Calculated properties

[GGA-PBEsol] MnFe3Co2Ni2 (space group Amm2), under 5 GPa (remark: doubtful): electronic density of states near the Fermi level (within about 0.2 eV) = 1.088 states/eV per atom, spin polarization P close to the Fermi level = 4.93 %, largest single-site spin moment (m_max) = 2.266 μ_B
[SCAN] Zn2P2O7 (space group P21/c) (remark: doubtful: it includes the strain energy of another functional's geometry): heat of formation = -2.25 eV/atom [observed: Zn2P2O7 (C2/c): formation enthalpy = -600 kcal/mol (single crystal, 298.15 K)]
[GGA-PBEsol] Pb2HgZnSe4 (space group Pmmm): electronic density of states near the Fermi level (within about 0.2 eV) = 0.307 states/eV per atom
[GGA-PBEsol] NiCo2Al3 (space group I4/mmm) (remark: without LO-TO splitting): highest-frequency Γ mode without LO–TO splitting = 383 cm-1